Calculated properties

[transition-state theory on rev-vdW-DF2//r2SCAN+rVV10] otherwise uncovered (110) surface of InP, reaction CH3* + H* → CH4(g) (recombinative desorption) at two bonded surface atoms (In-CH3 and P-H), surface supercell of 1.47 nm² (remark: r2SCAN+rVV10 missed its lab check on barriers; a higher saddle may lie on the way): log k (base 10, s⁻¹), 400 °C = 0.7, log k (base 10, s⁻¹), 550 °C = 3.0, log k (base 10, s⁻¹), 700 °C = 4.6
[transition-state theory on r2SCAN+rVV10] Br-covered Ta(110) (0.8 Br atoms per nm² on the terrace), etch step *TaBr + *Br → TaBr2(g) (the Ta is an adatom, and takes Br from the terrace), cell area 1.23 nm² (remark: not checked against measurements; the products lie above the transition state): base-10 logarithm of the rate constant over the barrier, in s⁻¹, at 25 °C = 0.9, base-10 logarithm of the rate constant over the barrier, in s⁻¹, at 250 °C = 5.9, base-10 logarithm of the rate constant over the barrier, in s⁻¹, at 600 °C = 8.5
[transition-state theory on r2SCAN+rVV10] Ge(100)-(2×1), with one Br on each dimer atom, etch step (*Ge)GeBr3 + F(g) → *Ge• + GeBr3F(g) (F• breaking the last Ge-Ge back bond; once the site has reacted with 2 Br2), 1.28 nm² cell (remark: this method missed its lab check on barriers; includes the strain of a crowded layer; semilocal DFT tends to lower or remove radicals' barriers): log10(k/s⁻¹) from the adsorbed state at 25 °C = 11.2, log10(k/s⁻¹) from the adsorbed state at 250 °C = 11.7, log10(k/s⁻¹) from the adsorbed state at 600 °C = 11.9
[transition-state theory on rev-vdW-DF2//r2SCAN+rVV10] 0.5 ML O/W(110) in the (2×1) phase with O in threefold hollows, reaction H2S → SH* + H* (dissociative adsorption), surface supercell of 1.13 nm² (remark: r2SCAN+rVV10 missed its lab check on barriers): log10(k/s⁻¹) from the adsorbed state at 100 °C = 10.0, log10(k/s⁻¹) from the adsorbed state at 200 °C = 10.4, log10(k/s⁻¹) from the adsorbed state at 300 °C = 10.7, log10(k/s⁻¹) from the adsorbed state at 400 °C = 10.9